Simulation summary

When V_O–Ga_Ge in tetragonal germania (charge 0, spin 1/2, about Cs symmetry, nucleus: Ge with 5 O at 1.79 to 1.85 Å, 3.63 Å from the atom with the most spin) is calculated with PBEsol on HSE06 geometries (remark: this charge is never the stable one), the e²qQ/h of ⁷³Ge is -21.0 MHz and the Voronoi atomic spin population ρ is 0.062 electrons.